formula, case, method, nearest surface Ru distance from adsorbate C [Å], nearest surface Ru distance from adsorbate H [Å], largest C-H bond length inside the adsorbate [Å], C-C bond length of the adsorbed species [Å]
C2H5(ads) on CH2CHCH2-precovered Ru(0001) with a CH2CHCH2 areal density of 2.9 × 10^14 cm⁻², A = 1.02 nm², rev-vdW-DF2, 2.17, 1.97, 1.16, 1.53